r²SCAN run on ScHfCoRu (space group F-43m, #216) finished: reflectance (450 nm) = 46 %, reflectance (550 nm) = 51 %, reflectance (633 nm) = 46 %, reflectance (650 nm) = 46 %